First-principles data

Al4ZnAu (I41/amd) / PBEsol / mean atomic volume: 17.5 Å3/atom